DFT results

Within PET-MAD-S 1.6 (machine-learned potential), a neutral vacancy on the scandium sublattice (14-fold site) in Sc<sub>6</sub>ZnAl<sub>5</sub> (Cmmm) (vs. pure elements, 36 atoms/cell) is found to have a ΔE<sub>f</sub> of 1.9 eV. A neutral vacancy on the silver sublattice in Y<sub>2</sub>CrAgC (P4/mmm) (vs. pure elements, 30 atoms/cell) was studied in PET-OMat-S (machine-learned potential), where its ΔE<sub>f</sub> equals 1.5 eV. The neutral rhodium self-interstitial in Rh<sub>2</sub>AgSe<sub>4</sub> (I4<sub>1</sub>/amd) (vs. pure elements, 28 atoms/cell) was studied in PBEsol, where its ΔE<sub>f</sub> equals 1.0 eV. A neutral zinc-on-nitrogen antisite in ZnTiN<sub>2</sub> (zinc titanium nitride) (I-42d) (vs. pure elements, 40 atoms/cell) was studied in r2SCAN, where its ΔE<sub>f</sub> equals 6.1 eV. A neutral scandium-on-ruthenium antisite in Sc<sub>3</sub>RuPd<sub>2</sub> (P4/mmm) (vs. pure elements, 24 atoms/cell) was studied in r2SCAN, where its ΔE<sub>f</sub> equals 2.6 eV. A neutral palladium-on-copper antisite (site 2 of 2) in CaPd<sub>6</sub>Cu<sub>6</sub> (C2/m) (vs. pure elements, 26 atoms/cell) was studied in MACE-MPA-0 (machine-learned potential), where its ΔE<sub>f</sub> equals 0.2 eV. A neutral vacancy on the tantalum sublattice (site 1 of 2) in Ta<sub>3</sub>V<sub>2</sub>N<sub>5</sub> (P-6m2) (vs. pure elements, 40 atoms/cell) was studied in rev-vdW-DF2 (remark: doubtful: it includes the strain energy of another functional's geometry), where its ΔE<sub>f</sub> equals 3.9 eV. A neutral P interstitial in CsNbP2O8 (C2/m) (36-atom cell, from the pure elements) was studied in PBEsol, where its ΔE<sub>f</sub> equals 3.1 eV. A neutral bismuth-on-tellurium antisite in La<sub>2</sub>BiTe (I4<sub>1</sub>/amd) (vs. pure elements, 32 atoms/cell) was studied in HSE06 (remark: doubtful: it includes the strain energy of another functional's geometry), where its ΔE<sub>f</sub> equals 0.9 eV. Within PBEsol, a neutral magnesium-on-cobalt antisite (site 2 of 3) in CaMg<sub>2</sub>Co<sub>9</sub> (R-3m) (vs. pure elements, 36 atoms/cell) is found to have a ΔE<sub>f</sub> of 0.4 eV. A neutral vacancy on the selenium sublattice in RbFeSe<sub>2</sub> (C2/c) (vs. pure elements, 32 atoms/cell) was studied in PBEsol, where its ΔE<sub>f</sub> equals 2.1 eV. The neutral indium self-interstitial in Sr<sub>9</sub>In<sub>3</sub>O<sub>2</sub> (P-3m1) (vs. pure elements, 28 atoms/cell) was studied in vdW-DF3-opt1 (remark: doubtful: it includes the strain energy of another functional's geometry), where its ΔE<sub>f</sub> equals 1.9 eV. Within HSE06, a neutral Cu-on-Au antisite in Pt2Au2Cu3 (P-1) (28-atom cell, from the pure elements) (remark: doubtful: it includes the strain energy of another functional's geometry) is found to have a ΔE<sub>f</sub> of -0.3 eV. Within MACE-MPA-0 (machine-learned potential), a neutral gold-on-potassium antisite in RbKAuSb (P2<sub>1</sub>/m) (vs. pure elements, 32 atoms/cell) is found to have a ΔE<sub>f</sub> of 0.8 eV. A neutral vacancy on the sulfur sublattice (site 1 of 5) in Pb<sub>3</sub>Cd<sub>3</sub>S<sub>5</sub>Se (P1) (vs. pure elements, 24 atoms/cell) was studied in r2SCAN, where its ΔE<sub>f</sub> equals 2.8 eV. Within PET-MAD-S 1.6 (machine-learned potential), a neutral vacancy on the zinc sublattice (site 2 of 3) in Sr<sub>5</sub>Zn<sub>6</sub> (Cmmm) (Sr-rich limit, 33-atom supercell) is found to have a ΔE<sub>f</sub> of 0.3 eV.